First-principles data

## Mg₅Zn₂O₇ (Cmc2₁), (010) surface
r2SCAN meta-GGA results
surface energy: 1.4 J/m²

## TlGaTe₂ (I4/mcm), (301) surface
r2SCAN+rVV10 results
surface energy: 0.4 J/m²

## Al5As3Se3 (Pmc21), (100) surface
r2SCAN+rVV10 results
surface energy: 0.7 J/m²

## NaB13C2 (Imma), (010) surface
r2SCAN meta-GGA results
surface energy: 2.4 J/m²

## MgNbRhZn (F4̄3m), (100) surface
r2SCAN meta-GGA results
remark: may be polar
surface energy: 1.9 J/m²

## Be₂GaGeSiN₅ (C222₁), (101) surface
r2SCAN meta-GGA results
surface energy: 2.4 J/m²

## Cu₃Ga₅As₂Te₆ (I4̄3m), (321) surface
r2SCAN+rVV10 results
remark: may be polar
surface energy: 0.7 J/m²

## LiBiSI₂ (P3m1), (0001) surface
r2SCAN+D4 results
surface energy: 0.2 J/m²

## K₂Ni₂Si₂O₇ (P3̄1m), (101̄0) surface
r2SCAN+U results
surface energy: 0.7 J/m²

## MnFe6Si (Pm-3), (111) surface
r2SCAN meta-GGA results
surface energy: 2.1 J/m²

## TiIn₃₁P₃₂ (P4̄3m), (210) surface
r2SCAN+rVV10 results
surface energy: 1.1 J/m²

## V₆GeSi (Pm3̄), (210) surface
r2SCAN meta-GGA results
surface energy: 2.4 J/m²